r2SCAN+rVV10 gives C9H16N2O6 in Cc an electron density-of-states effective mass of 4.8 mₑ, a conduction band effective density of states N_c at 300 K of 2.7e+20 cm^-3, an energy of the next conduction band above the lowest one of 0.00 eV, a hole eff. mass of 8.0 mₑ, a hole density-of-states effective mass of 10 mₑ and a N_v at 300 K of 8.5e+20 cm^-3.